First-principles data

α-quartz SiO2(0001) with 9.7 geminal silanols per nm², etch step (*O)SiF3 + HCl(g) + NH3(g) → *OH + NH3(g) + SiClF3(g) (HCl breaking the last Si-O back bond, with NH3 as the proton's relay; once the site has reacted with 1 HF), 1.44 nm² cell | r²SCAN+rVV10 (remark: this method missed its lab check on barriers; a barrierless path may exist; a higher saddle may lie on the way; a proton is already shared or passed in the adsorbed state; the saddle covers only a later part of the step) | E(TS) − E(adsorbed reactants): 1.57 eV | max(E$_{later}$ − E$_{earlier}$) over all pairs of states on the reaction pathway, desorption included: 1.83 eV
H/Ge(100)-(2×1) with H-Ge-Ge-H dimers, etch step (*Ge)2(*GeH)Ge(OCH3) + H2O(g) → (*Ge)2Ge(OCH3)(OH) + *GeH2 (H2O breaking the Ge-Ge dimer bond), supercell cross-section 1.28 nm² | HSE06-D3(BJ)//r²SCAN+rVV10 with a ωB97M-V cluster correction (remark: r2SCAN+rVV10 missed its lab check on barriers) | E(TS) − E(adsorbed reactants): 1.38 eV | ΔE$_{TS}$ vs. isolated reactants: 0.99 eV | reverse activation energy: 1.20 eV